DFT results

## gas-phase ligand exchange CoCl2 + Al(N(CH3)2)3 → Co(N(CH3)2)Cl + Al(N(CH3)2)2Cl
ωB97X-D3(BJ) results
Co-Cl distance (reacting bond in the first reactant): 2.09 Å
Co-Cl Mayer bond order (reacting bond in the first reactant): 1.13
Hirshfeld charge on the Co in the first reactant: 0.44 e
Al-N distance (reacting bond in the second reactant): 1.78 Å
Al-N Mayer bond order (reacting bond in the second reactant): 1.11
Hirshfeld charge on the Al in the second reactant: 0.58 e